Simulation summary

Compound  System  Functional  Remark  Result
amorphous In-Ga-Zn-O (In:Ga:Zn = 1:4:1)  O atom (neighbours Ga at 1.86 Å (which has 5 O), Ga at 1.89 Å (5 O), In at 2.11 Å (5 O)), non-defective cell, melt-quench realization 7, spectrum broadened by 1 eV, photon energies calibrated using the experimental ZnO peak  LAK with a full core hole on r2SCAN geometries  such values missed their lab check; a learned potential made the glass  O K-edge absorption onset at a cross section of 0.25 Mb 531.99 eV; E<sub>centroid</sub> (O K-edge XAS, 528–548 eV) 538.66 eV; 1st peak energy in O K-XANES (of 2 peaks) 534.8 eV; position of the 2nd of 2 oxygen K-edge absorption peaks 538.9 eV
low-density amorphous structure of InGaZnO<sub>4</sub> at 5.53 grams per cubic centimetre  O atom (neighbours Ga at 1.82 Å (which has 4 O), Zn at 1.89 Å (4 O), Zn at 1.90 Å (5 O)), non-defective cell, melt-quench realization 6, spectrum broadened by 1 eV, photon energies calibrated using the experimental ZnO peak  LAK with a full core hole on r2SCAN geometries  such values missed their lab check; a learned potential made the glass  O K-edge absorption onset at a cross section of 0.25 Mb 532.42 eV; E<sub>centroid</sub> (O K-edge XAS, 528–548 eV) 538.71 eV; 1st peak energy in O K-XANES (of 3 peaks) 535.2 eV; position of the 2nd of 3 oxygen K-edge absorption peaks 537.2 eV; position of the 3rd of 3 oxygen K-edge X-ray absorption peaks 543.6 eV